Formula  System  Theory  Remark  Transition level above valence band (-1/-2) [eV]  Transition level below conduction band (-1/-2) [eV]
ferroelectric orthorhombic HfO₂  Si_Hf center, total magnetic moment 1 μB for q = -1 and 0 μB for q = -2  r2SCAN meta-GGA  this method missed its lab check  4.37  0.57